DFT results

crystal  space group  case  theory  substitution energy E_sub [eV]
ZrWC2  #166  Hf-for-Zr substitution, substituted fraction x = 1/7  MACE-MPA-0 (machine-learned potential)  -0.2